Computed values

When a surface Mo atom (bonded to 10 Mo, and to 2 C of the adsorbate; level with the adsorbate-free surface's top heavy atom) beside the adsorbed product of the step Mo(CO)6 → Mo(CO)5* + CO* on bare (110)-oriented molybdenum surface (adsorbed at a surface density of 0.89 × 10¹⁴ per cm²) is calculated with r2SCAN on r2SCAN+rVV10 geometries (remark: the product may have lower forms), the ground-state Bader charge of Mo is 0.38 e and the Mo Bader charge (core-hole state, incl. hole charge) is -0.09 e.

We ran RPBE on rescaled r2SCAN geometries on a freestanding 0.24-nm-thick (111)-oriented thin film of Au (Fm3̄m) (1 ML, T = 300 K, I ∥ [101̄]) (remark: not checked against measurements) and found that its width-normalised ballistic conductance for a chemical potential shift of -0.2 eV is 2.96 G₀/nm, its width-normalised ballistic conductance for a chemical potential shift of -0.1 eV is 3.01 G₀/nm, its width-normalised ballistic conductance for a chemical potential shift of +0.1 eV is 3.08 G₀/nm and its width-normalised ballistic conductance for a chemical potential shift of +0.2 eV is 3.11 G₀/nm.

We ran rev-vdW-DF2//r2SCAN+rVV10 on CH4 adsorbed on 4H-SiC(0001), with one OH on each top Si atom (coverage 1.02 per nm², intact) (remark: not checked against measurements; an idealized termination) and found that its E_ads (negative for stable adsorption) is -0.11 eV.

When the gas-phase dissociation WCl5(NHMe2) → WCl5 + HNMe2 is calculated with ωB97M-V//ωB97X-D3(BJ) (remark: not checked against measurements), the bond cleavage energy at 0 K is 1.37 eV.

We ran transition-state theory on r2SCAN+rVV10 with RPBE's prefactor on a single Ru adatom on fcc Co(111) (remark: this method missed its lab check on barriers; only a scale, as the barrier is under 3 kT) and found that its surface-diffusion hop rate per path, lowest-barrier direction, 25 °C is 4.9e+11 s⁻¹, its surface-diffusion hop rate per path, lowest-barrier direction, 100 °C is 6.5e+11 s⁻¹, its surface-diffusion hop rate per path, lowest-barrier direction, 250 °C is 9e+11 s⁻¹ and its surface-diffusion hop rate per path, lowest-barrier direction, 400 °C is 1.1e+12 s⁻¹.

When OSiO* → SiO* + O* on the Si-terminated C54-TiSi₂(111) surface is calculated with harmonic transition-state theory on RPBE//rev-vdW-DF2 (remark: the surface itself rearranges; a lower minimum than the products' lies just after the saddle), the log10(k_rev/s⁻¹) at 300 °C, per site at unit coverages is 9.0.

When SiMe3Cl adsorbed on amorphous SiO2 with 4.1 Si-CH3 per nm² (molecular adsorption, coverage 0.69 nm⁻²) is calculated with rev-vdW-DF2//r2SCAN+rVV10 (remark: not checked against measurements; one small patch, and a learned potential made the glass), the E_ads (negative for stable adsorption) is -0.42 eV.

When Ni-site Cu in amorphous Ni₅₀Ta₅₀ (site-averaged) is calculated with PBEsol on r2SCAN geometries (remark: the same calculation in r2SCAN missed its lab check; a learned potential made the glass; only 2 sites gave a value; sites were chosen for an easy hop of the host's atom), the relative activation energy for vacancy hopping vs Ni (barrier difference less binding) is 0.03 eV.

We ran r2SCAN molecular dynamics on one impact of a neutral 6.8 eV Xe atom on clean (111)-oriented platinum surface (incidence angle 45° from the surface normal, impact parameters 1.69 and 0.41 Å to two top-layer Pt atoms, slab at 0 K, at peak force on the projectile) (remark: one trajectory, not a mean) and found that its projectile force F_proj is 9.5 eV/Å, its distance r from the incident particle to the nearest Pt atom is 2.21 Å, its instantaneous penetration depth of the projectile from the topmost host atom (negative above it) is -2.10 Å and its projectile kinetic energy is 4.36 eV.

We ran a mean-field microkinetic model on optB88-vdW//rev-vdW-DF2 (worse than guessing on published processes) on thermal ALD of ruthenium on Ru(0001) with RuOF₄ as the precursor, followed by CH₃CH₂I and then H₂ (doses: 10 Pa for 2 s then 100 Pa for 10 s then 100 Pa for 10 s, with 5 s purges) (remark: this model missed its lab check; no growth of Ru, with solid RuO2 favoured; that may be false, as this functional puts deposition too far uphill; not yet steady) and found that its net Ru gain per ALD cycle at a substrate temperature of 100 °C is 0.034 atoms/nm².

When the aqueous cleavage of the Ge-O bond of Ge(OH)3-OGe(OH)3 (a cluster model of GeO2) by H2O2 (keeping its O-O bond) (3 further explicit waters, etchant at 1 mol/L, associative path) is calculated with ωB97M-V/C-PCM//B3LYP-D4 (remark: this method missed its lab check), the Gibbs free energy barrier at 25 °C (largest rise from the reactants or any preceding minimum) is 47.7 kJ/mol and the decadic logarithm of the Eyring–Polanyi rate per bond in s⁻¹ at 25 °C with etchant at 1 mol dm⁻³ is 4.4.

We ran r2SCAN+rVV10 on a full inhibitor layer of acetylacetone (enol) (bound by Hacac + OH* → C5H7O2* + H2O) on amorphous HfO₂ with 6.7 OH/nm² (surface cell area 1.19 nm², 3.3 molecules nm⁻²) (remark: one patch of a glass that a learned potential made) and found that its mean oxygen-hafnium bond length to the surface is 2.26 Å, its mean Q_Bader of a molecule's largest adsorbed fragment is -0.76 e and its supercell dipole moment change from the uninhibited surface, positive when the positive end points to the vacuum is 1.09 e Å.

When an H atom (neighbours In at 1.89 Å (which has 5 O), In at 2.16 Å (5 O); nearest O at 2.76 and 2.83 Å; H at 1.79 Å) at an O vacancy holding two H (charge +2; as one H on metal and a hydroxyl; the missing O was bonded to 3 In and 1 Zn; nearest metals In at 2.0 Å, In at 2.5 Å, In at 2.6 Å, Zn at 2.6 Å and In at 3.6 Å) in amorphous phase of In-Ga-Zn-O with 5:1:3 cation stoichiometry is calculated with DFT-r2SCAN (remark: such values missed their lab check, which had only other elements; a learned potential made the glass), the ²H quadrupolar coupling constant (C_Q) is 0.044 MHz and the η_Q is 0.19.

When one Fe atom on free-standing monolayer 1H-WS2 with two neighbouring S vacancies in the upper face is calculated with r2SCAN+rVV10 (remark: this method missed its lab check), the binding energy at the most stable site, relative to the free atom (positive = bound) is 3.85 eV, the relative energy of the permeation transition state (reference: isolated atom) is -0.16 eV, the energy relative to bulk Fe at its deepest site is 1.04 eV, the energy of the penetration transition state referenced to bulk Fe is 4.72 eV, the ΔE at the most stable site, relative to an adatom on the defect-free sheet is -2.19 eV and the energy at the through-sheet saddle point with respect to an adatom on the defect-free sheet is 1.49 eV.

We ran r2SCAN+rVV10 on EtOH adsorbed on hydroxylated wurtzite ZnO(10-10), with 3.0 terminal OH, 3.0 bridging OH and 3.0 H2O per nm² (molecular adsorption, coverage 0.75 nm⁻²) (remark: not checked against measurements) and found that its E_ads (negative for stable adsorption) is -0.82 eV.

When the aqueous cleavage of the Si-O bond of SiH(OSiH3)2-OSiH3 (a cluster model of hydrogen silsesquioxane) by water (helped by H3PO4) (3 extra explicit H2O, [etchant] = 1 M, associative pathway) is calculated with ωB97M-V/C-PCM//B3LYP-D4 (remark: this method missed its lab check), the Gibbs free energy of association of the separated reactants into the reactant complex at 25 °C is 28.1 kJ/mol, the activation free energy from the separated reactants to the first transition state (Si–O bond formation) at 25 °C is 72.6 kJ/mol, the G(adduct intermediate) − G(separated reactants) at 25 °C is 71.6 kJ/mol, the ΔG(separated reactants → TS2) for Si–O bond cleavage with 2 transfers of H at 25 °C is 80.2 kJ/mol and the G(product complex) − G(separated reactants) at 25 °C is 33.0 kJ/mol.

When a surface Si atom (bonded to 3 Co and 2 Si, and to O of the adsorbate; level with the adsorbate-free surface's top heavy atom) beside intact adsorbed acetylacetone (enol) on clean Si-Co-Si trilayer-terminated CoSi₂(111) (adsorbed at a surface density of 0.91 × 10¹⁴ per cm²) is calculated with PBEsol ΔSCF on r2SCAN+rVV10 geometries (remark: its lab check passed, but had no case like this), the binding energy E_b of the silicon 2p3/2 level with respect to the Fermi energy after calibration to one experimental line is 99.84 eV and the Si 2p3/2 binding energy shift relative to the substrate peak is 0.26 eV.

We ran rev-vdW-DF2//r2SCAN+rVV10 on the etch step *InF + F2(g) → *InF-F + F (on 1 P) (F2 splitting its F-F bond; once the site has reacted with 1 F2) on bare (110) facet of InP (1.47 nm² surface cell) (remark: not checked against measurements; a barrierless path may exist; a higher saddle may lie on the way; a lower path may exist; the saddle covers only a later part of the step) and found that its activation energy referenced to the starting configuration of the path is 0.13 eV and its transition state energy with respect to the separated reactants is -5.63 eV.

We ran CCSD(T)//ωB97X-D3(BJ) on Al(CH₃)₂Cl + OH → Al(CH₂)(CH₃)Cl + H₂O (abstraction, gas phase) and found that its ΔH_rxn at 298 K is -83.7 kJ/mol.

We ran PBEsol (partly with r2SCAN force constants) + T-matrix and Boltzmann transport on a substitutional aluminum atom (Al_C) in diamond (C) (defect charge +1, spin moment 2 μ_B, concentration 1·10²⁰ cm⁻³, neglecting scattering by free electrons and holes) (remark: the same calculation in r2SCAN missed its lab check on dopants that give free carriers; leaves out scattering by the defect's spin or reorientation; rough, as its spin state depends on the k-points) and found that its suppression of the phonon thermal conductivity at room temperature is 73 % and its increase in thermal resistivity at room temperature is 1.1 m K/kW.

When B₃CoV (Cmcm) (geometry optimized at the r²SCAN level, axis convention c < a < b) is calculated with r2SCAN + Boltzmann transport with a constant mean free path (remark: this method missed its lab check; the mean Hall coefficient's sign depends on the scattering that is assumed; so anisotropic that a polycrystal's value can lie far from the mean), the ordinary R_H at 295 K (H ∥ a, low-field limit, negative if electron-like) is -1.05 ×10⁻¹⁰ m³/C, the ordinary low-field Hall coefficient R_H for B ∥ b at 295 K (negative for electrons) is -2.27 ×10⁻¹⁰ m³/C, the ordinary part of the weak-field Hall coefficient at 295 K for H//c (R_H < 0 if electron-like) is 1.51 ×10⁻¹⁰ m³/C and the direction-averaged ordinary low-field Hall coefficient R_H at 295 K (negative for electrons) is -0.602 ×10⁻¹⁰ m³/C.

When Mg on Ti's site in tetragonal PbTiO3 (P4mm) is calculated with r2SCAN with HSE06 band edges (remark: a further charge may be stable), the highest thermodynamically stable charge state is 0.00 e and the lower end of the stable charge-state range is -2 e.

When the gas-phase dissociative ionization e⁻ + Zr(SiMe3)Cl3 → Zr(SiMe3)Cl2⁺ (rearranged) + Cl + 2 e⁻ is calculated with r2SCAN-D4//ωB97X-D3(BJ) (remark: not checked against measurements), the 0 K thermochemical limit for the reaction is 11.40 eV.

When the reaction Rh(acac)3* → Rh(CH3C(O)CHC(CH2)O)(acac)2* + H* on Rh(111) precovered with 0.6 acac per nm² (1.57 nm² cell, acac: acetylacetonate) is calculated with optB88-vdW//rev-vdW-DF2 (remark: the same calculation in rev-vdW-DF2 missed its lab check on clean surfaces' barriers), the reaction barrier measured from the adsorbed reactant is 0.48 eV and the E_TS(covered) − E_TS(clean), both relative to the gas phase is -0.16 eV.